1. ordered Cs0.5Na2.5As in Immm: DFT (LDA) (remark: without LO-TO splitting) top optical phonon 253 cm⁻¹
2. Pb3HgTe4 in R-3m: DFT-PBEsol (remark: without LO-TO splitting) top optical phonon 113 cm⁻¹
3. Pd3Cu2 in R-3m: SevenNet-l3i5 (machine-learned potential) (remark: without LO-TO splitting) top optical phonon 221 cm⁻¹
4. LaCuGe in P-6m2, +1.5% biaxial strain in the (0001) plane: DFT-r2SCAN (remark: without LO-TO splitting) top optical phonon 197 cm⁻¹
5. La4PTe3 in R-3m: PET-OMat-S (machine-learned potential) (remark: without LO-TO splitting) top optical phonon 235 cm⁻¹
6. Ca2MnN3 in P-1: PET-OMat-S (machine-learned potential) (remark: without LO-TO splitting) top optical phonon 816 cm⁻¹
7. MoMg6 in Fm-3m: DFT (LDA) (remark: without LO-TO splitting) top optical phonon 382 cm⁻¹
8. Sr3Ta2HfO9 in P-3m1: DFT-PBEsol (remark: without LO-TO splitting) top optical phonon 788 cm⁻¹
9. HfCoGe2 in P4/nmm: DFT-PBEsol (remark: without LO-TO splitting) top optical phonon 310 cm⁻¹
10. MoIr5Si4 in P4/mmm: DFT-HSE06 (remark: without LO-TO splitting) top optical phonon 466 cm⁻¹
11. CoAlSi in Pnma: PET-OMat-S (machine-learned potential) (remark: without LO-TO splitting) top optical phonon 430 cm⁻¹
12. Sr2Cu2HfSe5 in C2/m: PET-OMat-S (machine-learned potential) (remark: without LO-TO splitting) top optical phonon 200 cm⁻¹
13. SrZnO2 in P4/mmm: DFT-PBEsol (remark: without LO-TO splitting) top optical phonon 482 cm⁻¹
14. MnCo7 in P-6m2: DFT (LDA) (remark: doubtful; without LO-TO splitting) top optical phonon 330 cm⁻¹
15. HfTa2VC3 in R3m: PET-OMat-S (machine-learned potential) (remark: without LO-TO splitting) top optical phonon 694 cm⁻¹
16. Cu3SO4F in P-43m: SevenNet-l3i5 (machine-learned potential) (remark: without LO-TO splitting) top optical phonon 924 cm⁻¹